[r²SCAN] W5Si3-type pentavanadium trisilicide, C_i: C binding energy (one added atom) = -0.73 eV, volume occupied by a single inserted C atom = 5.9 Å³, change in the cell's net magnetic moment due to a single carbon interstitial = 0.00 μ_B
[r²SCAN] Mn3CoSi4 (R3), interstitial C: C binding energy (one added atom) = -3.01 eV, volume occupied by a single inserted C atom = 0.8 Å³, change in the cell's net magnetic moment due to a single carbon interstitial = -4.61 μ_B
[r²SCAN] CNb3 (Pmmn, orthorhombic), C_i: C binding energy (one added atom) = 0.48 eV, volume occupied by a single inserted C atom = 6.7 Å³, change in the cell's net magnetic moment due to a single carbon interstitial = 0.00 μ_B
[r²SCAN] Ni7PdSi8 (P-1, triclinic), C_i: C binding energy (one added atom) = -2.82 eV, volume occupied by a single inserted C atom = 8.7 Å³, change in the cell's net magnetic moment due to a single carbon interstitial = 0.00 μ_B
[r²SCAN] MnNi7 (Fm-3m), interstitial C: C binding energy (one added atom) = -0.77 eV, volume occupied by a single inserted C atom = 7.7 Å³, change in the cell's net magnetic moment due to a single carbon interstitial = -0.88 μ_B
[r²SCAN] tantalum tetratelluride (P4/ncc, tetragonal), C_i: C binding energy (one added atom) = -2.76 eV, volume occupied by a single inserted C atom = 8.7 Å³, change in the cell's net magnetic moment due to a single carbon interstitial = 0.00 μ_B
[r²SCAN] MnNi15Zn4 (P4/mmm, tetragonal), C_i: C binding energy (one added atom) = 0.25 eV, volume occupied by a single inserted C atom = 6.6 Å³, change in the cell's net magnetic moment due to a single carbon interstitial = -2.53 μ_B
[r²SCAN] Pt7Ti3 (C2/m, monoclinic), C_i: C binding energy (one added atom) = -1.42 eV, volume occupied by a single inserted C atom = 7.0 Å³, change in the cell's net magnetic moment due to a single carbon interstitial = 0.00 μ_B